{"compound": "Zr4W4Re5", "space_group": "C2/m", "method": "r2SCAN", "net magnetization [Bohr magnetons per atom]": 0.00}
{"compound": "Cu2ZnO4", "space_group": "I41/a", "method": "r2SCAN", "net magnetization [Bohr magnetons per atom]": 0.00}
{"compound": "Bi2RuO6", "space_group": "Cm", "method": "r²SCAN+rVV10", "net magnetization [Bohr magnetons per atom]": 0.00}
{"compound": "Bi2Mo2O7", "space_group": "Cc", "method": "r²SCAN+U", "net magnetization [Bohr magnetons per atom]": 0.36}
{"compound": "YRh(BO3)2", "space_group": "R-3", "method": "r2SCAN", "net magnetization [Bohr magnetons per atom]": 0.00}
{"compound": "SrCoN", "space_group": "Cmcm", "method": "HSE06", "net magnetization [Bohr magnetons per atom]": 0.00}
{"compound": "Ca2MgMn2P2O2", "space_group": "I4/mmm", "method": "r2SCAN", "net magnetization [Bohr magnetons per atom]": 0.00}
{"compound": "Ga2Sn2O3", "space_group": "Cmm2", "method": "r²SCAN+rVV10", "net magnetization [Bohr magnetons per atom]": 0.00}
{"compound": "Cs2KOsO6", "space_group": "Pmn21", "method": "r2SCAN", "remark": "the magnetic order is undecided", "net magnetization [Bohr magnetons per atom]": 0.10}
{"compound": "LaZnO2", "space_group": "P21/c", "method": "r2SCAN", "net magnetization [Bohr magnetons per atom]": 0.00}
{"compound": "calcium selenate", "space_group": "P2/c", "method": "r2SCAN", "net magnetization [Bohr magnetons per atom]": 0.00}
{"compound": "Ti5Te6", "space_group": "C2/m", "method": "r²SCAN+rVV10", "remark": "the magnetic order is undecided", "net magnetization [Bohr magnetons per atom]": 0.06}
{"compound": "Zr3O2", "space_group": "Pmn21", "method": "r2SCAN", "net magnetization [Bohr magnetons per atom]": 0.00}
{"compound": "hexagonal Mn3Sn", "method": "r2SCAN", "net magnetization [Bohr magnetons per atom]": 0.00}
{"compound": "manganese diboride", "space_group": "R-3m", "method": "r2SCAN", "net magnetization [Bohr magnetons per atom]": 0.00, "observed": "MnB2 (P6/mmm): saturation moment per atom = 0.19 μB (per Mn atom, corrected for Mn3B4 impurity)"}
{"compound": "Zr5Se4", "space_group": "I4/m", "method": "r2SCAN", "net magnetization [Bohr magnetons per atom]": 0.00}